Relaxed structures from a DFT study of these cases:
- rutile TiO2 with 3 P for Ti and 1 Li for Ti in 16 formula units; lowest arrangement found, stress-free
- anatase TiO2 with 3 P for Ti and 1 Li for Ti in 16 formula units; lowest arrangement found, stress-free
- α-PbO2-type TiO2 with 3 P for Ti and 1 Li for Ti in 16 formula units; lowest arrangement found, stress-free

They can include metastable forms, forms that only their symmetry keeps from distorting, and reference structures, such as a clean host or a free molecule. Many lattices were held, and may come from another functional. Learned potentials proposed many of the starting structures, and made any amorphous part.

A crystal, started in the rutile structure (1 Li, 32 O, 3 P and 12 Ti atoms), loosely relaxed in PBEsol with the lattice free:
48
Lattice="4.544 4.7555 5.7852 4.6923 4.621 -5.7958 -4.5249 4.6019 -5.6809" pbc="T T T"
O 0.672 8.747 -10.408
Ti -2.062 7.021 -7.364
Ti 2.35 6.954 -7.221
O 1.051 8.319 -7.184
Ti 2.46 11.652 -7.166
O -1.353 7.807 -5.715
Ti 0.093 9.059 -5.727
O 1.518 10.45 -5.673
Ti 0.174 4.693 -5.631
O 3.235 7.792 -5.551
O 1.489 6.125 -5.521
P 2.431 11.014 -4.545
O 1.126 8.205 -4.369
O -0.952 5.556 -4.285
O 5.571 8.421 -4.28
O 3.724 10.157 -4.33
O 0.874 3.905 -4.199
P 2.287 7.057 -4.246
O 3.427 5.889 -4.072
Ti 4.487 4.887 -3.046
O 3.124 7.945 -2.96
Ti 0.117 4.855 -2.855
O 6.033 6.118 -2.868
O 1.375 6.288 -2.924
Li 0.15 9.089 -2.859
O -1.353 3.093 -2.773
O 3.395 3.398 -2.757
O -1.393 7.803 -2.769
Ti 4.59 9.209 -2.761
O 6.097 10.675 -2.799
O 3.728 10.269 -1.452
O 0.918 3.763 -1.435
O 3.754 5.649 -1.391
O 5.497 8.412 -1.352
O -0.898 5.57 -1.304
Ti 2.369 7.038 -1.231
O 1.078 8.592 -1.249
O 8.379 10.088 -0.989
P 0.454 9.572 -0.219
O 1.375 1.469 -0.139
Ti -0.016 4.461 -0.006
O 1.425 6.103 0.055
O 3.254 7.895 0.144
O 7.465 7.634 0.337
O 3.755 5.46 1.407
Ti 2.29 2.397 1.479
Ti 2.562 6.715 1.554
O 6.205 6.363 2.473

A crystal, started in the rutile structure (1 Li, 32 O, 3 P and 12 Ti atoms), loosely relaxed in PBEsol with the lattice free:
48
Lattice="4.6146 4.6606 5.7964 4.7094 4.5734 -5.7991 -4.6043 4.5633 -5.7277" pbc="T T T"
O 0.622 8.644 -10.477
O 1.517 10.553 -8.591
O -1.137 7.895 -8.499
Ti 2.418 6.897 -7.241
O 1.073 8.263 -7.166
O -3.138 5.97 -5.875
Ti 0.085 4.745 -5.804
Ti 0.094 8.965 -5.756
O -1.372 7.728 -5.75
Ti 4.662 9.061 -5.693
O 1.489 6.018 -5.551
O 3.217 7.715 -5.556
O 1.102 8.116 -4.416
O 0.871 3.591 -4.349
O -0.889 5.427 -4.32
P 2.276 6.964 -4.271
O 5.64 8.185 -4.304
O 3.99 10.016 -4.346
Ti -2.245 6.891 -4.236
O 3.441 5.808 -4.109
O 1.718 10.781 -3.215
Ti 4.515 4.841 -3.062
O 1.371 6.155 -2.985
O 3.101 7.855 -2.998
Li 0.134 9.002 -2.897
Ti 4.578 9.12 -2.901
O -1.349 3.115 -2.808
Ti 0.051 4.757 -2.783
O -1.417 7.699 -2.803
O 6.183 10.564 -2.781
Ti 2.459 2.459 -1.668
O 0.975 3.71 -1.51
Ti 7.008 6.991 -1.473
O 3.781 10.115 -1.45
O -0.905 5.46 -1.37
O 3.755 5.568 -1.445
O 5.596 8.321 -1.384
Ti 2.4 6.926 -1.276
O 1.05 8.432 -1.31
O 8.516 9.989 -0.995
P 0.477 9.425 -0.268
O 1.461 5.991 0.026
O 5.805 6.043 0.051
O 3.26 7.804 0.089
O 7.555 7.503 0.35
P 6.355 6.974 1.177
O 3.75 5.391 1.441
Ti 2.552 6.63 1.523

A crystal, started in the rutile structure (1 Li, 32 O, 3 P and 12 Ti atoms), loosely relaxed in PBEsol with the lattice free:
48
Lattice="4.7126 4.7715 5.7273 4.7698 4.7106 -5.7235 -4.9653 4.9634 -5.6797" pbc="T T T"
O 0.333 9.097 -10.221
O 1.344 11.151 -8.558
Ti 1.808 7.468 -7.194
O 0.555 8.842 -7.16
Ti -2.438 7.209 -7.148
O 3.218 8.081 -6.065
O 1.28 6.376 -5.954
P 4.907 5.389 -5.341
O 5.127 9.018 -4.757
O 0.9 3.969 -4.305
O 3.978 6.071 -4.29
Li 2.387 7.25 -4.338
O 0.588 8.941 -4.262
O -0.845 5.845 -4.158
Ti -2.161 7.105 -4.071
O 3.28 10.777 -4.093
O -1.827 3.098 -3.159
Ti 4.287 9.726 -3.097
Ti 0.356 5.055 -2.863
O 6.081 10.876 -2.935
O 3.148 3.417 -2.824
Ti 4.457 4.803 -2.825
O 1.578 6.238 -2.769
O 3.26 8.291 -2.829
O -1.672 8.245 -2.724
Ti -0.013 9.552 -2.541
O 0.931 8.487 -1.561
O 5.556 8.787 -1.558
O 3.746 5.778 -1.452
Ti 6.684 7.402 -1.453
O 0.781 3.66 -1.434
Ti 2.445 7.411 -1.37
O 3.655 10.76 -1.443
O -0.665 5.524 -1.2
P -0.267 4.247 -0.425
O 3.394 8.471 -0.213
O 7.769 7.881 -0.058
O 5.886 6.272 -0.007
Ti 4.718 9.623 -0.025
O 3.247 3.274 0.085
Ti 4.616 4.739 0.131
O 1.471 1.512 0.158
O 1.769 6.707 0.376
Ti 6.97 7.108 1.318
O 3.608 5.633 1.647
P 2.41 6.641 1.748
O 6.094 6.163 3.046
O 4.144 5.402 4.754

A crystal, started in the rutile structure (1 Li, 32 O, 3 P and 12 Ti atoms), relaxed in PBEsol with the lattice free:
48
Lattice="4.4731 4.4424 5.7467 4.5403 4.6337 -5.9472 -4.86 5.0211 -5.8856" pbc="T T T"
O 0.823 8.637 -10.339
O 0.423 8.838 -7.461
Li 2.481 6.984 -7.426
O 2.941 12.556 -6.114
O -3.209 6.185 -5.957
Ti 4.287 9.375 -5.894
O 2.72 8.214 -5.825
O 1.127 6.374 -5.68
P 1.67 7.58 -4.888
O 0.971 3.814 -4.709
O 3.761 5.3 -4.631
O 0.531 8.615 -4.629
Ti -2.341 7.077 -4.46
O 3.477 10.654 -4.423
O -1.057 5.725 -4.238
O 4.852 8.788 -4.138
O 2.329 7.31 -3.529
P 4.439 10.078 -3.323
O 5.883 6.051 -3.188
O 5.745 10.891 -3.171
O -1.136 3.592 -3.06
O -1.692 8.103 -3.053
Ti 4.463 4.656 -3.028
P -0.624 5.04 -2.868
O 3.019 3.312 -2.849
O 0.833 5.423 -2.639
O 3.702 10 -1.986
Ti 1.83 6.965 -1.713
O 0.667 8.317 -1.725
O -1.346 5.609 -1.598
O 3.544 5.634 -1.647
Ti 6.679 6.868 -1.602
O 5.549 8.29 -1.513
Ti 1.972 2.44 -1.428
O 0.602 3.504 -0.905
Ti 4.406 4.705 -0.273
O 2.984 7.911 -0.27
Ti 4.567 9.116 -0.29
Ti -0.297 9.35 -0.151
O 5.892 5.935 -0.114
O 1.162 6.113 -0.053
O 3.096 3.172 -0.025
Ti 6.714 6.992 1.342
Ti 2.1 7.216 1.256
O 3.548 5.515 1.403
Ti 4.393 4.638 2.754
O 5.883 5.92 2.764
O 3.764 5.293 4.307

A crystal, started in the rutile structure (1 Li, 32 O, 3 P and 12 Ti atoms), relaxed in r2SCAN+rVV10 with the lattice free:
48
Lattice="4.4751 4.4439 5.7711 4.5324 4.6327 -5.9626 -4.7842 4.9429 -5.9095" pbc="T T T"
O 0.86 8.569 -10.353
Li 2.423 7.007 -7.453
O 0.526 8.744 -7.475
O 3.013 12.484 -6.119
O -3.121 6.097 -5.972
Ti 4.329 9.315 -5.916
O 2.772 8.157 -5.833
O 1.163 6.35 -5.685
P 1.726 7.538 -4.894
O 0.965 3.805 -4.721
O 3.759 5.309 -4.63
O 0.6 8.57 -4.636
Ti -2.321 7.04 -4.465
O 3.52 10.562 -4.443
O -1.024 5.685 -4.238
O 4.906 8.726 -4.139
O 2.384 7.278 -3.544
P 4.475 10.011 -3.334
O 5.865 6.059 -3.162
O 5.756 10.835 -3.174
O -1.1 3.559 -3.063
Ti 4.509 4.608 -3.069
O -1.632 8.047 -3.065
O 3.043 3.292 -2.872
P -0.582 4.995 -2.886
O 0.869 5.385 -2.669
O 3.706 9.971 -2.013
Ti 1.878 6.898 -1.737
O 0.715 8.273 -1.748
O -1.277 5.556 -1.607
O 3.546 5.612 -1.649
Ti 6.678 6.883 -1.587
O 5.557 8.311 -1.509
Ti 2.033 2.4 -1.445
O 0.658 3.468 -0.925
Ti 4.413 4.688 -0.285
O 3.011 7.881 -0.258
Ti 4.576 9.117 -0.276
O 5.888 5.939 -0.115
O 1.202 6.066 -0.063
Ti -0.219 9.283 -0.137
O 3.115 3.164 -0.014
Ti 2.196 7.11 1.252
O 3.536 5.534 1.408
Ti 6.7 6.981 1.35
Ti 4.382 4.644 2.803
O 5.871 5.923 2.78
O 3.747 5.31 4.334

A crystal, started in the rutile structure (1 Li, 32 O, 3 P and 12 Ti atoms), relaxed in LDA with the lattice free:
48
Lattice="4.4526 4.4166 5.7191 4.5032 4.6114 -5.9094 -4.702 4.8624 -5.8628" pbc="T T T"
O 0.883 8.476 -10.258
Ti -0.177 9.407 -8.922
Li 2.41 6.979 -7.412
O 0.596 8.635 -7.393
O 3.037 12.375 -6.078
O -3.059 6.01 -5.902
Ti 4.334 9.236 -5.904
O 2.812 8.064 -5.798
O 1.18 6.278 -5.644
P 1.763 7.457 -4.855
O 0.952 3.796 -4.671
O 3.718 5.271 -4.56
O 0.644 8.494 -4.591
Ti -2.293 7.002 -4.425
O 3.529 10.449 -4.433
O -0.995 5.64 -4.222
O 4.924 8.628 -4.123
O 2.419 7.212 -3.499
P 4.481 9.91 -3.314
O 5.755 10.745 -3.152
O -1.071 3.504 -3.056
O 5.817 6.024 -3.122
O -1.58 7.959 -3.022
P -0.539 4.938 -2.884
O 3.05 3.256 -2.834
O 0.906 5.354 -2.651
O 3.682 9.92 -1.997
O 0.745 8.22 -1.753
Ti 1.927 6.812 -1.715
O -1.236 5.483 -1.589
O 3.523 5.574 -1.628
Ti 6.613 6.835 -1.566
O 5.508 8.271 -1.502
Ti 2.069 2.33 -1.449
O 0.706 3.432 -0.953
Ti 4.383 4.658 -0.275
O 3.008 7.812 -0.266
Ti 4.536 9.076 -0.271
O 5.84 5.919 -0.099
O 1.222 6.004 -0.07
Ti -0.162 9.178 -0.131
O 3.107 3.148 -0.01
Ti 2.26 6.99 1.235
Ti 6.673 6.961 1.334
O 3.52 5.49 1.398
O 5.832 5.897 2.739
Ti 4.383 4.589 2.825
O 3.73 5.299 4.313

A crystal, started in the columbite structure (1 Li, 32 O, 3 P and 12 Ti atoms), relaxed in PBEsol with the lattice free:
48
Lattice="4.3605 5.5587 -0.2034 4.7937 -5.9162 0.0547 0.1603 0.2311 -9.4874" pbc="T T T"
O 6.439 -2.391 -9.433
O 3.796 2.269 -9.435
O 8.097 -0.611 -9.157
O 3.889 -3.395 -9.114
O 4.001 -0.158 -9.006
P 4.796 1.2 -9.011
P 7.112 -1.546 -8.335
Ti 4.825 -4.621 -8.186
Ti 2.521 -1.024 -8.176
O 5.458 1.711 -7.723
O 5.962 -0.894 -7.548
O 0.956 -0.502 -7.443
O 3.209 3.722 -7.288
O 6.138 -3.87 -7.033
O 3.294 -2.104 -6.906
O 8.018 0.701 -6.91
O 3.179 0.442 -6.677
Ti 6.695 1.728 -6.24
Ti 4.419 4.473 -6.063
Ti 4.694 -1.006 -6.012
P 2.174 1.37 -5.958
O 5.639 3.334 -5.395
O 5.53 0.602 -5.262
O 5.638 -2.143 -5.101
O 1.093 0.567 -5.113
O 2.922 2.272 -4.966
O 8.147 -0.928 -4.511
O 3.42 -3.605 -4.392
O 3.569 -0.787 -4.377
Ti 6.854 -2.146 -3.658
Ti 4.557 -4.78 -3.597
Ti 2.394 -1.942 -3.473
Ti 4.774 0.511 -3.422
O 5.787 2.017 -2.914
O 5.922 -3.679 -2.803
O 5.796 -0.85 -2.831
O 1.13 -0.771 -2.683
O 8.141 0.48 -2.173
O 3.383 0.78 -2.228
O 3.188 3.518 -2.13
O 3.464 -2.242 -2.006
Ti 7.087 1.836 -1.38
Ti 2.288 1.867 -1.324
Ti 4.598 4.573 -1.342
Li 4.98 -1.413 -1.03
O 5.722 0.675 -0.57
O 5.878 3.543 -0.425
O 1.076 0.617 -0.311

A crystal, started in the columbite structure (1 Li, 32 O, 3 P and 12 Ti atoms), loosely relaxed in r2SCAN+rVV10 with the lattice free:
48
Lattice="4.3791 5.5442 -0.1936 4.7345 -5.8386 0.0402 0.165 0.21 -9.5077" pbc="T T T"
O 6.39 -2.329 -9.46
O 3.803 2.255 -9.45
O 8.054 -0.569 -9.18
O 3.832 -3.333 -9.126
O 3.999 -0.154 -9.024
P 4.797 1.197 -9.02
P 7.075 -1.503 -8.367
Ti 4.787 -4.561 -8.207
Ti 2.522 -1.055 -8.229
O 5.462 1.716 -7.748
O 5.944 -0.863 -7.561
O 0.972 -0.522 -7.483
O 3.233 3.682 -7.32
O 6.095 -3.806 -7.05
O 3.286 -2.104 -6.913
O 8.022 0.686 -6.903
O 3.179 0.439 -6.697
Ti 6.695 1.733 -6.239
Ti 4.415 4.474 -6.095
Ti 4.668 -0.983 -6.036
P 2.188 1.357 -5.967
O 5.634 3.339 -5.408
O 5.52 0.617 -5.28
O 5.6 -2.124 -5.111
O 1.108 0.563 -5.134
O 2.947 2.232 -4.968
O 8.097 -0.881 -4.536
O 3.388 -3.576 -4.399
O 3.54 -0.751 -4.396
Ti 6.807 -2.084 -3.68
Ti 4.536 -4.748 -3.589
Ti 2.369 -1.898 -3.5
Ti 4.734 0.568 -3.443
O 5.754 2.059 -2.909
O 5.871 -3.614 -2.804
O 5.763 -0.788 -2.846
O 1.09 -0.711 -2.711
O 8.117 0.509 -2.152
O 3.372 0.763 -2.21
O 3.204 3.502 -2.128
O 3.435 -2.205 -2.029
Ti 7.047 1.886 -1.37
Ti 4.564 4.583 -1.36
Ti 2.279 1.853 -1.299
Li 4.939 -1.333 -1.062
O 5.706 0.694 -0.559
O 5.867 3.542 -0.445
O 1.088 0.624 -0.288

A crystal, started in the columbite structure (1 Li, 32 O, 3 P and 12 Ti atoms), loosely relaxed in LDA with the lattice free:
48
Lattice="4.3696 5.4767 -0.1869 4.6365 -5.6976 0.051 0.1473 0.2105 -9.4759" pbc="T T T"
O 6.252 -2.205 -9.43
O 3.725 2.254 -9.39
O 7.96 -0.482 -9.138
O 3.667 -3.172 -9.039
O 3.923 -0.154 -8.99
P 4.731 1.202 -8.965
P 6.97 -1.412 -8.33
Ti 4.687 -4.413 -8.172
Ti 2.52 -1.138 -8.219
O 5.427 1.744 -7.712
O 5.844 -0.78 -7.503
O 1 -0.519 -7.486
O 3.228 3.632 -7.292
O 5.995 -3.676 -7.03
O 7.968 0.667 -6.85
O 3.255 -2.091 -6.815
O 3.174 0.43 -6.685
Ti 6.634 1.743 -6.183
Ti 4.388 4.471 -6.104
Ti 4.597 -0.934 -5.996
P 2.183 1.345 -5.95
O 5.599 3.333 -5.389
O 5.45 0.658 -5.247
O 5.521 -2.076 -5.064
O 1.091 0.566 -5.124
O 2.955 2.192 -4.93
O 7.998 -0.811 -4.503
O 3.312 -3.505 -4.367
O 3.484 -0.697 -4.376
Ti 6.729 -2.006 -3.668
Ti 4.469 -4.657 -3.534
Ti 2.308 -1.844 -3.503
Ti 4.651 0.61 -3.437
O 5.687 2.086 -2.89
O 5.777 -3.51 -2.779
O 5.682 -0.723 -2.845
O 1.042 -0.649 -2.722
O 3.343 0.762 -2.166
O 8.016 0.557 -2.099
O 3.181 3.466 -2.104
O 3.371 -2.129 -2.032
Ti 6.933 1.942 -1.357
Ti 4.494 4.565 -1.36
Ti 2.235 1.843 -1.277
Li 4.852 -1.232 -1.097
O 5.644 0.7 -0.553
O 5.799 3.519 -0.472
O 1.037 0.665 -0.3
